Calculated properties

1. amorphous In-Ga-Zn oxide (In:Ga:Zn = 1:1:2), Zn atom (bonded to 4 O; 2.72 Å from the defect) at interstitial H (charge -1; as H on metal; nearest metals Ga at 1.7 Å, In at 1.9 Å, Zn at 2.7 Å, In at 3.1 Å and Zn at 3.2 Å): LAK on r2SCAN geometries (remark: such values missed their lab check; a learned potential made the glass; usually not the lowest form at this charge) QCC C_Q for Zn-67 19.5 MHz
2. melt-quenched amorphous InGaZnO4 (quench rate 270 K/ps), Zn atom (bonded to 4 O at 1.87 to 2.13 Å), non-defective cell, melt-quench realization 5: HSE06 on r2SCAN geometries (remark: such values missed their lab check; a learned potential made the glass) QCC C_Q for Zn-67 25.8 MHz
3. a-InGaZnO (In:Ga:Zn = 2:2:1), Zn atom (bonded to 6 O; to 5 O without the defect; 2.59 Å from the defect) at interstitial H (charge +1; as a hydroxyl; nearest metals Zn at 2.4 Å, Zn at 2.6 Å, In at 2.7 Å, In at 2.7 Å and In at 2.8 Å): HSE06 on r2SCAN geometries (remark: such values missed their lab check; a learned potential made the glass) QCC C_Q for Zn-67 -14.7 MHz
4. a-InGaZnO (In:Ga:Zn = 1:2:1), Zn atom (bonded to 4 O; 3.85 Å from the defect) at an O vacancy (charge 0; the missing O was bonded to 1 In and 2 Ga; nearest metals In at 1.6 Å, Ga at 1.7 Å, Ga at 2.1 Å, Ga at 3.5 Å and Ga at 3.7 Å): DFT-r2SCAN (remark: such values missed their lab check; a learned potential made the glass) QCC C_Q for Zn-67 30.9 MHz, quadrupole asymmetry parameter η 0.27
5. a-InGaZnO (In:Ga:Zn = 1:3:2), Zn atom (bonded to 4 O; 2.62 Å from the defect) at an O vacancy holding one H (charge -1; as H on metal; the missing O was bonded to 1 In, 1 Ga and 2 Zn; nearest metals Ga at 1.5 Å, Zn at 1.9 Å, Zn at 2.6 Å, In at 2.7 Å and Ga at 3.6 Å): DFT-r2SCAN (remark: such values missed their lab check; a learned potential made the glass; it may ionize in a larger cell; metals trap two of the electrons, and in HSE06 such forms are almost never as stable as charge +1) QCC C_Q for Zn-67 -32.7 MHz, quadrupole asymmetry parameter η 0.85
6. a-InGaZnO (In:Ga:Zn = 1:1:4), Zn atom (bonded to 4 O; 3.78 Å from the defect) at an O vacancy holding one H (charge +1; as H on metal; the missing O was bonded to 1 Ga and 3 Zn; nearest metals Ga at 1.7 Å, Zn at 1.9 Å, Zn at 2.5 Å, Zn at 2.6 Å and Zn at 3.2 Å): LAK on r2SCAN geometries (remark: such values missed their lab check; a learned potential made the glass; includes a lasting rearrangement of the glass) QCC C_Q for Zn-67 11.9 MHz
7. amorphous In-Ga-Zn oxide (In:Ga:Zn = 2:1:2), Zn atom (neighbours O at 1.98, 2.00 and 2.12 Å; H at 1.60 Å; nearest metal Ga at 2.85 Å; 1.6 Å from the defect) at an O vacancy holding one H (charge +1; as H on metal; the missing O was bonded to 2 In, 1 Ga and 1 Zn; nearest metals Zn at 1.9 Å, In at 2.2 Å, Ga at 2.4 Å, In at 2.6 Å and Zn at 3.1 Å): HSE06 on r2SCAN geometries (remark: such values missed their lab check; a learned potential made the glass) QCC C_Q for Zn-67 28.3 MHz, quadrupole asymmetry parameter η 0.64
8. a-InZnO (In:Zn = 1:3), Zn atom (bonded to 5 O; 1.97 Å from the defect) at an O vacancy holding one H (charge +1; as H on metal; the missing O was bonded to 1 In and 3 Zn; nearest metals In at 1.9 Å, Zn at 2.0 Å, Zn at 2.0 Å, Zn at 2.3 Å and Zn at 3.4 Å): DFT-r2SCAN (remark: such values missed their lab check; a learned potential made the glass; includes a lasting rearrangement of the glass) QCC C_Q for Zn-67 16.0 MHz, quadrupole asymmetry parameter η 0.58